formula & symmetry & theory & bulk modulus K [GPa] \\
\hline
Ru2Cu3 & I4/mmm & PBEsol & 226 \\
BaMg2SbBi & P3m1 & PBEsol & 38 \\
Zn5S2SeTe2 & Cm & SevenNet-0 (machine-learned potential) & 54 \\
BaLa2ZnSe5 & I4/mcm, No. 140 & PET-MAD-S 1.6 (machine-learned potential) & 51 \\
Pt3Cu2 & R-3m, No. 166 & MEAM (force field) & 210 \\
NbCo4Al & F-43m & HSE06 & 243 \\
ordered Cs2AuSb0.5P0.5 & Amm2, No. 38 & PBEsol & 17 \\
RuCu4 & I4/mmm, No. 139 & PET-MAD-S 1.6 (machine-learned potential) & 162 \\
ScIr2Ga4 & R-3m, No. 166 & PBEsol & 154 \\
PtIr3Ge2Si2 & Amm2, No. 38 & SevenNet-0 (machine-learned potential) & 190 \\
IrNi2Ge4 & R-3m, No. 166 & MACE-MPA-0 (machine-learned potential) & 131 \\
Ag2La2ON3 & Pm, No. 6 & SevenNet-l3i5 (machine-learned potential) & 81 \\
CaNbB4 & P6/mmm & HSE06 & 196 \\
La2Ni2Ga & Immm, No. 71 & r2SCAN & 79 \\
Zn6Te5S & Cm & PET-OMat-S+D3(BJ) (machine-learned potential) & 26 \\
LiNaSO4 & I-4, No. 82 & MACE-MPA-0 (machine-learned potential) & 37 \\